DFT results

monoclinic NaCd2ScCl8 [P2/m]; r2SCAN+rVV10; electric field gradient V_zz at Sc 2.54 ×10²¹ V/m²; EFG asymmetry parameter η at the Sc site 0.06; absolute value of the nuclear quadrupole coupling constant of scandium 13.5 MHz; highest Sc NQR frequency 2.89 MHz